Computed values

At the r²SCAN level, BaNdMn2O5 (space group P4/mmm) shows a volume per atom of 13 A^3/atom.
According to r²SCAN, the (10-10) surface of Zr2Fe3Si (space group P63/mmc) has a surface energy per unit area of 2.4 J/m².
According to r2SCAN+rVV10, the (201) face of CaBe2Ge2-type SrPd2Sb2 has a surface energy per unit area of 0.9 J/m².
At the r²SCAN level, Ag6ZnSn (space group Amm2, #38) shows a crystal density of 9.76 g cm⁻³, a signed distance to the hull of all other phases (positive above) of 41 meV/atom, a cohesion energy of 2.72 eV/atom and an electronic density of states at the Fermi level N(EF) of 0.27 per eV per atom.
At the HSE06+D3 level, Cd3BeTe4 (space group I-42m, #121) shows a formation enthalpy of -0.5 eV/atom.
At the r2SCAN+rVV10 level, the (331) surface of Zr5N2 (space group C2/c) shows a vacuum work function of 3.2 eV.
According to r²SCAN, LiScCuAl (space group F-43m, #216) has a net magnetization of 0.0 μ_B/atom.
According to HSE, Cu2BeGeTe4 (space group I-4, #82) has a net magnetization of 0.0 μ_B/atom.
According to r2SCAN+rVV10, LiSb2Te4 (space group R-3m, #166) has a rigidity modulus of 17 GPa and a modulus of elasticity of 42 GPa.
At the r²SCAN level, the (100) face of FeAlSi (space group I4mm, #107) shows a r2SCAN E_ads(NH3, molecular) of -0.86 eV.
According to r2SCAN+rVV10, neutral Vac_Ag in LiAgIn2S4 (space group I-4, #82) has a change in net spin moment caused by a single vacancy of 0.00 Bohr magnetons.
At the the study of a defect in DD-RSH-CAM (with r2SCAN's lattice and size correction) level, Ga_Ge in Zn2Ge3O8 (space group P4332, #212) shows an EC − ED (DD-RSH-CAM) of 4.77 eV, a DD-RSH-CAM acceptor transition level of the defect relative to the valence band maximum of 2.56 eV and a min(ET − EV, EC − ET) for the deepest defect level in DD-RSH-CAM of 2.56 eV.